Calculations on Na2HfTe2S in C2/m with r2SCAN+rVV10 yield an average Bader volume of Na of 9.8 Å3, an average Bader volume of Hf of 14.2 Å3, an average Bader volume of Te of 45.0 Å3 and an average Bader volume of S of 34.0 Å3.
With DFT (r2SCAN), we obtain for Sr<sub>2</sub>Rh<sub>4</sub>CuSn<sub>3</sub> in P-4m2 an average Bader volume of Sr of 18.5 Å3, an average Bader volume of Rh of 23.2 Å3, an average Bader volume of Cu of 16.0 Å3 and an average Bader volume of Sn of 21.9 Å3.
Calculations on Nb<sub>3</sub>V<sub>3</sub>Pt<sub>2</sub> in R32 with DFT (r2SCAN) yield an average Bader volume of Nb of 15.0 Å3, an average Bader volume of V of 11.4 Å3 and an average Bader volume of Pt of 23.1 Å3.
With DFT (r2SCAN), we obtain for Y4Pd2Zn in R-3m an average Bader volume of Y of 18.2 Å3, an average Bader volume of Pd of 36.4 Å3 and an average Bader volume of Zn of 24.4 Å3.
Calculations on Na<sub>4</sub>Bi<sub>3</sub>VSe<sub>8</sub> in R-3m with r2SCAN+rVV10 yield an average Bader volume of Na of 9.7 Å3, an average Bader volume of Bi of 23.1 Å3, an average Bader volume of V of 11.8 Å3 and an average Bader volume of Se of 35.3 Å3.
With DFT (r2SCAN), we obtain for Fe<sub>6</sub>IrSi in P4/mmm an average Bader volume of Fe of 10.8 Å3, an average Bader volume of Ir of 18.2 Å3 and an average Bader volume of Si of 13.9 Å3.
With DFT (r2SCAN), we obtain for Ca3AuIn3Si2 in P-62m an average Bader volume of Ca of 14.3 Å3, an average Bader volume of Au of 29.1 Å3, an average Bader volume of In of 24.4 Å3 and an average Bader volume of Si of 31.1 Å3.
With DFT (r2SCAN), we obtain for Ba<sub>2</sub>PtZn<sub>3</sub>Ga<sub>4</sub> in P-4m2 an average Bader volume of Ba of 25.8 Å3, an average Bader volume of Pt of 25.8 Å3, an average Bader volume of Zn of 19.3 Å3 and an average Bader volume of Ga of 20.7 Å3.
Calculations on CaPd6In6 in Immm with DFT (r2SCAN) yield an average Bader volume of Ca of 14.2 Å3, an average Bader volume of Pd of 19.2 Å3 and an average Bader volume of In of 19.9 Å3.
With DFT (r2SCAN), we obtain for CaRhIr2Ga4 in R-3m an average Bader volume of Ca of 14.1 Å3, an average Bader volume of Rh of 15.5 Å3, an average Bader volume of Ir of 23.7 Å3 and an average Bader volume of Ga of 14.3 Å3.
Calculations on Ba<sub>3</sub>SrF<sub>8</sub> in I4/mmm with DFT (r2SCAN) yield an average Bader volume of Ba of 24.0 Å3, an average Bader volume of Sr of 17.1 Å3 and an average Bader volume of F of 16.4 Å3.
With r2SCAN+rVV10, we obtain for Mg(AsF6)2 in P-1 an average Bader volume of Mg of 4.6 Å3, an average Bader volume of As of 5.1 Å3 and an average Bader volume of F of 13.4 Å3.
Calculations on V<sub>3</sub>Mo<sub>2</sub>Ru in P4/mmm with DFT (r2SCAN) yield an average Bader volume of V of 10.2 Å3, an average Bader volume of Mo of 17.4 Å3 and an average Bader volume of Ru of 18.4 Å3.
With DFT (r2SCAN), we obtain for MoGa<sub>5</sub> in R-3c an average Bader volume of Mo of 17.2 Å3 and an average Bader volume of Ga of 15.5 Å3.
Calculations on Ag<sub>2</sub>AlTe<sub>3</sub> in Cc with r2SCAN+rVV10 yield an average Bader volume of Ag of 24.5 Å3, an average Bader volume of Al of 8.7 Å3 and an average Bader volume of Te of 41.4 Å3.
Calculations on ZnGaAlTe<sub>3</sub>Se in P1 with r2SCAN+rVV10 yield an average Bader volume of Zn of 16.4 Å3, an average Bader volume of Ga of 17.1 Å3, an average Bader volume of Al of 7.9 Å3, an average Bader volume of Te of 41.4 Å3 and an average Bader volume of Se of 34.9 Å3.
With DFT (r2SCAN), we obtain for La<sub>2</sub>Au<sub>4</sub>SnGe<sub>3</sub> in P-4m2 an average Bader volume of La of 22.8 Å3, an average Bader volume of Au of 24.1 Å3, an average Bader volume of Sn of 21.7 Å3 and an average Bader volume of Ge of 18.4 Å3.
Calculations on Rb<sub>2</sub>NbI<sub>6</sub> in C2/m with r2SCAN+rVV10 yield an average Bader volume of Rb of 30.6 Å3, an average Bader volume of Nb of 15.1 Å3 and an average Bader volume of I of 48.1 Å3.
With DFT (r2SCAN), we obtain for TiVC<sub>2</sub> in P6<sub>3</sub>/mmc an average Bader volume of Ti of 7.6 Å3, an average Bader volume of V of 7.9 Å3 and an average Bader volume of C of 11.2 Å3.
Calculations on Sr<sub>2</sub>Pt<sub>3</sub>In<sub>4</sub> in P-62m with DFT (r2SCAN) yield an average Bader volume of Sr of 19.0 Å3, an average Bader volume of Pt of 29.6 Å3 and an average Bader volume of In of 21.6 Å3.
With DFT (r2SCAN), we obtain for YPd12Bi3 in P4/mmm an average Bader volume of Y of 13.2 Å3, an average Bader volume of Pd of 17.1 Å3 and an average Bader volume of Bi of 18.8 Å3.
Calculations on Li<sub>2</sub>SiSeS<sub>2</sub> in Cmc2<sub>1</sub> with DFT (r2SCAN) yield an average Bader volume of Li of 3.8 Å3, an average Bader volume of Si of 7.0 Å3, an average Bader volume of Se of 35.8 Å3 and an average Bader volume of S of 37.0 Å3.
With r2SCAN+U, we obtain for SrBiMn<sub>2</sub>O<sub>6</sub> in I4mm an average Bader volume of Sr of 15.3 Å3, an average Bader volume of Bi of 17.5 Å3, an average Bader volume of Mn of 7.0 Å3 and an average Bader volume of O of 11.7 Å3.
With r2SCAN+rVV10, we obtain for C<sub>30</sub>H<sub>28</sub>CuN<sub>8</sub>O<sub>6</sub>S<sub>2</sub> in P-1 an average Bader volume of Cu of 9.4 Å3, an average Bader volume of C of 10.0 Å3, an average Bader volume of O of 17.1 Å3, an average Bader volume of N of 12.3 Å3, an average Bader volume of H of 6.1 Å3 and an average Bader volume of S of 33.7 Å3.